Crystal  Symmetry  Case  Theory  Remark  Result
Hf2MoPd  Fm-3m  -  r2SCAN  -  atomic volume 17.8 Å³/atom
HgNa2S2  I4/mmm  -  N12  -  low-frequency dielectric constant 7.0
Zr2Zn  I4/mmm  -  HSE06  -  electronic DOS in a window of about ±0.2 eV centered on the Fermi energy 0.663 states/eV per atom; mean Fermi speed 4.214 10⁵ m/s
AgSSeY  P3m1  -  AM05  -  atomic volume 23.8 Å³/atom
MoS5SeTi2  Cm  on the lattice of W2MoS5Se  r²SCAN+D3(BJ)  without LO-TO splitting  highest phonon wavenumber at q = 0 (without LO–TO splitting) 423 1/cm
Br3Ca3P  Pm-3m  -0.5% uniaxial strain along [001]  PBEsol  -  low-frequency dielectric constant 11.2
MoSi2C3  Imm2  -  PBEsol  -  formation energy 0.24 eV per atom
B6Hf2Ti  P6/mmm  on the lattice of ScHf2B6  PBEsol  -  ρph(300 K) in the ab plane 6.272 micro-ohm cm; phonon-limited electrical resistivity ρc at 300 K 7.752 micro-ohm cm; electron-phonon coupling strength λ 0.124; electron MFP at 300 K 36.28 nm
As2Li2MgZn  P-4m2  -  HSE12s  -  lowest Γ-point phonon frequency excluding acoustic modes (imaginary reported as negative) 107.6 1/cm
As2W  P-6m2  -  BEEF-vdW  -  lowest Γ-point phonon frequency excluding acoustic modes (imaginary reported as negative) 174.0 1/cm
Cd6SeTe5  P-4m2  -  WC  -  harmonic mean of the directional hole effective masses 0.145 mₑ
In2Pd  Fm-3m  -  PET-OMAD-S (machine-learned potential)  -  polycrystalline longitudinal elastic wave velocity vl 3.539 km/s; S-wave velocity of the polycrystalline material 1.526 km/s; ΘD (elastic) 184.8 K